Calculated properties

(111) surface of silicon with every outermost atom terminated by a single hydrogen atom, etch step (*Si)3Si(OH) + H2O(g) + H2O(g) → (*Si)2Si(OH)2 + *SiH + H2O(g) (H2O breaking the Si-Si back bond, with a second H2O as the proton's relay), 1.15 nm² surface cell; HSE06-D3(BJ)//r2SCAN+rVV10 (remark: r2SCAN+rVV10 missed its lab check on barriers); activation barrier relative to the adsorbed reactants: 2.62 eV; E<sub>TS</sub> (relative to separated reactants): 1.76 eV; reverse barrier height measured from the adsorbed product state: 1.97 eV
Mo (Im-3m), cleavage on the (211) plane, cut between atomic planes 1.29 Å apart; r2SCAN; number of broken bonds per unit area: 65.8 per nm²; P-wave modulus perpendicular to the plane: 426 GPa
Al-terminated θ-CuAl2(110) with a flat, clean surface, cut with its top layer 1.35 Å above the next (Al) layer, termination variant 1, 163 Å² surface cell; r2SCAN + Boltzmann transport (remark: this method missed its lab check on pure metals); drift-momentum loss fraction 1 − p on electron scattering (specular = 0): 0.386; surface-scattering contribution to the resistivity–thickness product per surface, thick-film limit, averaged over current directions: 5.06 μΩ cm nm; (ρ<sub>film</sub> − ρ<sub>0</sub>)·t/2 for a thick film with two identical surfaces, j ∥ [001]: 4.09 μΩ cm nm; (ρ<sub>film</sub> − ρ<sub>0</sub>)·t/2 for a thick film with two identical surfaces, j ∥ [1-10]: 6.04 μΩ cm nm; fraction of drift momentum lost in electron scattering, 1 - p, before relaxation (0 if specular): 0.425; (ρ<sub>film</sub> − ρ<sub>0</sub>)·t/2 for a thick film with two identical, totally diffuse surfaces: 13.10 μΩ cm nm
O interstitial in amorphous InGaZnO<sub>4</sub>, at a site where it rests at charge 0 as a peroxide ion, with O bonded to Ga at 1.99 Å, Zn at 2.06 Å, In at 2.30 Å, and O bonded to Zn at 1.99 Å, Zn at 2.20 Å; r2SCAN (remark: a learned potential made the glass; not checked against measurements, and a related check on crystals missed; a single hole may be bound too weakly; one site in one model; the holes would rather be in the valence band); E<sub>c</sub> − ε(0/−): 1.35 eV; acceptor ionization energy (0/−): -0.09 eV